DFT results

a-Ga-Zn-O (cation ratio Ga:Zn = 2:1), Ga atom (bonded to 4 O; 2.84 Å from the defect) at an O vacancy (charge +2; the missing O was bonded to 3 Ga; nearest metals Ga at 2.1 Å, Ga at 2.1 Å, Ga at 2.6 Å, Ga at 2.8 Å and Zn at 2.9 Å) by HSE06 on r²SCAN geometries (remark: such values missed their lab check; a learned potential made the glass) → quadrupole coupling C_Q of ⁷¹Ga -19.3 MHz
amorphous Ga2O3, Ga atom (bonded to 4 O; 3.57 Å from the defect) at an O vacancy (charge +2; the missing O was bonded to 3 Ga; nearest metals Ga at 2.2 Å, Ga at 2.5 Å, Ga at 2.5 Å, Ga at 3.0 Å and Ga at 3.6 Å) by HSE06 on r²SCAN geometries (remark: such values missed their lab check; a learned potential made the glass) → quadrupole coupling C_Q of ⁷¹Ga 20.1 MHz
a-Ga-Zn-O (cation ratio Ga:Zn = 5:1), Ga atom (bonded to 4 O; to 5 O without the defect; 3.47 Å from the defect) at two interstitial H from a split H2 (charge 0; as one H on metal and a hydroxyl; the metals nearest to either H are Ga at 1.6 Å, Ga at 2.4 Å, Ga at 2.5 Å, Zn at 2.8 Å and Ga at 3.0 Å) by DFT (r2SCAN) (remark: such values missed their lab check; a learned potential made the glass) → quadrupole coupling C_Q of ⁷¹Ga 16.4 MHz, field-gradient asymmetry η 0.41
a-InGaZnO (In:Ga:Zn = 2:3:1), Ga atom (bonded to 4 O at 1.83 to 1.86 Å) (the higher in coupling of 2 such), defect-free, melt-quenched sample 5 by DFT (r2SCAN) (remark: such values missed their lab check; a learned potential made the glass) → quadrupole coupling C_Q of ⁷¹Ga -9.0 MHz, field-gradient asymmetry η 0.67
a-Ga-Zn-O (cation ratio Ga:Zn = 1:1), Ga atom (bonded to 4 O; 3.55 Å from the defect) at an O vacancy with one H 3.9 Å away (charge -1; as H on metal; the missing O was bonded to 3 Ga; the metals nearest to the vacant site are Ga at 1.3 Å, Ga at 1.5 Å, Zn at 1.8 Å, Zn at 3.2 Å and Zn at 3.3 Å) by HSE06 on r²SCAN geometries (remark: such values missed their lab check; a learned potential made the glass; metals trap two of the electrons) → quadrupole coupling C_Q of ⁷¹Ga 16.9 MHz
a-InGaZnO (In:Ga:Zn = 1:4:1), Ga atom (bonded to 4 O; 3.89 Å from the defect) at an O vacancy (charge +2; the missing O was bonded to 2 Ga and 1 Zn; nearest metals Ga at 1.9 Å, Zn at 2.1 Å, Ga at 2.6 Å, Ga at 3.4 Å and Ga at 3.4 Å) by DFT (r2SCAN) (remark: such values missed their lab check; a learned potential made the glass; includes a lasting rearrangement of the glass) → quadrupole coupling C_Q of ⁷¹Ga 17.1 MHz, field-gradient asymmetry η 0.41
a-In-Ga-O (cation ratio In:Ga = 1:5), Ga atom (bonded to 4 O; to 5 O without the defect; 2.16 Å from the defect) at an O vacancy (charge 0; the missing O was bonded to 2 In and 2 Ga; nearest metals Ga at 1.0 Å, Ga at 2.2 Å, In at 2.2 Å, In at 2.8 Å and Ga at 3.2 Å) by DFT (r2SCAN) (remark: such values missed their lab check; a learned potential made the glass) → quadrupole coupling C_Q of ⁷¹Ga 21.8 MHz, field-gradient asymmetry η 0.23
a-In-Ga-O (cation ratio In:Ga = 1:2), Ga atom (bonded to 4 O at 1.82 to 1.96 Å), defect-free, melt-quenched sample 6 by HSE06 on r²SCAN geometries (remark: such values missed their lab check; a learned potential made the glass; the sign means little, as η is near 1) → quadrupole coupling C_Q of ⁷¹Ga 33.1 MHz